{"compound": "B2 TaRu", "method": "DFT (PBEsol)", "density of states within about 0.2 eV of the Fermi level [states/eV per atom]": 1.537, "mean Fermi velocity [10⁵ m/s]": 3.477}
{"compound": "HfZr2Cu", "space_group": "P4/mmm, no. 123", "method": "WC", "density of states within about 0.2 eV of the Fermi level [states/eV per atom]": 0.807}
{"compound": "Cu5PdNi2", "space_group": "I4/mmm", "method": "LDA (VWN)", "density of states within about 0.2 eV of the Fermi level [states/eV per atom]": 0.699}
{"compound": "WMnFeZn", "space_group": "F-43m", "system": "on the lattice of WMnFeAl", "method": "DFT-LDA", "density of states within about 0.2 eV of the Fermi level [states/eV per atom]": 1.072, "mean Fermi velocity [10⁵ m/s]": 1.833, "spin polarisation near the Fermi level [%]": -50.60, "largest spin moment on one atom [μB]": 0.450}
{"compound": "V5RhGa2", "space_group": "P-4m2, no. 115", "method": "DFT-LDA", "density of states within about 0.2 eV of the Fermi level [states/eV per atom]": 0.702}
{"compound": "TiGe", "space_group": "P4/mmm, no. 123", "method": "SCAN", "density of states within about 0.2 eV of the Fermi level [states/eV per atom]": 0.507, "mean Fermi velocity [10⁵ m/s]": 4.709}
{"compound": "SrLiZnAs2", "space_group": "I-4m2, no. 119", "method": "DFT-LDA", "density of states within about 0.2 eV of the Fermi level [states/eV per atom]": 0.393}
{"compound": "L12 NbRu3", "space_group": "Pm-3m", "system": "+2.4% uniaxial strain along [110], other dimensions held", "method": "DFT (PBEsol)", "density of states within about 0.2 eV of the Fermi level [states/eV per atom]": 1.154, "mean Fermi velocity [10⁵ m/s]": 4.627, "uniaxial stress, positive in tension [GPa]": 10.86}